Simulation summary

Compound & Space group & Case & Functional & Remark & Quadrupole coupling eQVzz/h of ⁹³Nb [MHz] \\
\hline
monoclinic hafnium oxide & #14 & defect pair of Nb incorporated on the Hf sublattice and an O monovacancy, charge -1, spin 1, on the O site with 4 Hf at a mean 2.20 Å, about C1 symmetry, nucleus: Nb with 6 O at 2.12 to 2.26 Å, part of the defect and with the most spin & r2SCAN on HSE06 geometries & not checked against measurements & -27.2 \\